{"formula": "Sr12BiCu12Sc11Se36", "sg": "C2/m, #12", "xc": "DFT (r2SCAN)", "magnetization M [μB/atom]": 0.00}
{"formula": "SrSc2O4", "sg": "Cmcm, #63", "xc": "r2SCANh", "magnetization M [μB/atom]": 0.00}
{"formula": "Zr2PS2", "sg": "R-3m", "xc": "DFT (r2SCAN)", "magnetization M [μB/atom]": 0.00}
{"formula": "Ti3VC2", "sg": "Imma", "xc": "DFT (r2SCAN)", "magnetization M [μB/atom]": 0.00}